formula; space group; method; result
Rb4As2S5; Cm; r2SCAN, harmonic; "frequency of the lowest-lying optic mode at the Brillouin-zone centre (r²SCAN, imaginary taken as negative) -19 cm-1; highest Γ-point phonon frequency without LO-TO splitting (r2SCAN) 398 cm-1; min. cell-doubling phonon freq. (r2SCAN, imaginary as negative) -25 cm-1; r²SCAN minimum phonon frequency (negative if imaginary, otherwise set to 0) -25 cm-1; highest phonon frequency calculated with r2SCAN 402 cm-1"
La₂Ru; Pnma, No. 62; r2SCAN, harmonic; "frequency of the lowest-lying optic mode at the Brillouin-zone centre (r²SCAN, imaginary taken as negative) 53 cm-1; highest Γ-point phonon frequency without LO-TO splitting (r2SCAN) 167 cm-1; min. cell-doubling phonon freq. (r2SCAN, imaginary as negative) 28 cm-1; r²SCAN minimum phonon frequency (negative if imaginary, otherwise set to 0) 0 cm-1; highest phonon frequency calculated with r2SCAN 167 cm-1; average phonon frequency (r2SCAN) 90 cm-1"